YTcB₂ (#62) by r2SCAN meta-GGA => density 6.85 g/cm³, energy above competing phases -31 meV/atom, cohesive energy 6.30 eV/atom, states at Fermi level 0.11 per eV per atom
MgHfN₂ (#141) by r2SCAN meta-GGA => density 8.59 g/cm³, energy above competing phases -158 meV/atom, cohesive energy 6.09 eV/atom
CeHf₇O₁₆ (#3) by r2SCAN meta-GGA => density 9.06 g/cm³, energy above competing phases 55 meV/atom, cohesive energy 7.65 eV/atom
TaW₂B (#59) by r2SCAN meta-GGA => density 17.11 g/cm³, energy above competing phases 19 meV/atom, cohesive energy 7.96 eV/atom, states at Fermi level 0.25 per eV per atom